Calculated properties

When a titanium adatom on copper (110) is calculated with transition-state theory on PBEsol with r²SCAN+rVV10's prefactor (remark: the same calculation in r2SCAN+rVV10 missed its lab check on barriers; the adatom is metastable, as it's lower once it enters or rearranges the surface; the prefactor is assumed, and may be tenfold off), the Γ_ex per path for adatom exchange with a surface atom at 25 °C is 3.6e+09 s⁻¹, the Γ_ex per path for adatom exchange with a surface atom at 100 °C is 1.4e+10 s⁻¹ and the Γ_ex per path for adatom exchange with a surface atom at 250 °C is 6.2e+10 s⁻¹.